DFT results

Compound, Space group, System, Method, Result
CsLi2Sb, R-3m, -, PBEsol+D3(BJ), ΔE_f -0.64 eV/atom
AsGeSe, Pnna, -, r2SCAN+D3(BJ), ΔE_f -0.20 eV/atom
CSi6Sn3, Imm2, "biaxial ε_∥ = +2%, (001) plane", PET-OMat-S (machine-learned potential), wavenumber of the lowest-lying optical phonon at the Brillouin zone centre (negative if imaginary) -77.45 cm-1
Ti6Ni4InGa, I4/mmm, -, PET-OMat-S (machine-learned potential), V/N 14.9 Å3/atom
AlBa2Zn, R3m, -, DFT (PBEsol), V/N 38.3 Å3/atom
HfLi2Se5Sr2, C2/m, -, r2SCAN meta-GGA, conduction-band effective mass 0.45 m_e
InSTe, Cmcm, at 4.5 GPa, DFT-LDA, mean density of states in a window of roughly ±0.2 eV centred on E_F 0.219 states/eV per atom
BaTe3Zr, Cmmm, -, DFT (PBEsol), mean density of states in a window of roughly ±0.2 eV centred on E_F 0.190 states/eV per atom